{"compound": "Ga4Se2TeS3", "space_group": "P1", "method": "HSE", "remark": "doubtful: it includes the strain energy of another functional's geometry", "energy of mixing from Ga2SeTe2 and Ga2SeS2 in the Imm2 structure [meV/atom]": 23.05}